compound & space group & theory & remark & formation energy referenced to the P63mc phases of GaP and AlP [meV atom⁻¹] \\
\hline
orthorhombic aluminum gallium phosphide (AlGa2P3) & Cmc21, #36 & DFT (LDA) & doubtful: it includes the strain energy of another functional's geometry & 2.465 \\
trigonal aluminum gallium phosphide (Al5GaP6) & P31m, #157 & HSE06+D3(BJ) & doubtful: it includes the strain energy of another functional's geometry & 1.619 \\
orthorhombic aluminum gallium phosphide (Al2GaP3) & Cmc21, #36 & DFT-PBE & - & 2.527 \\